Computed values

Q: What does r²SCAN give for the (100) surface of BaLi2GeS4 (I-42m) (6.7 Å film)?
A: The surface energy per unit area is 0.5 J/m^2.

Q: What does PET-OMAD-S (machine-learned potential) give for InSbSeTe2 (Imm2, No. 44)?
A: The enthalpy of formation is -0.2 eV/atom.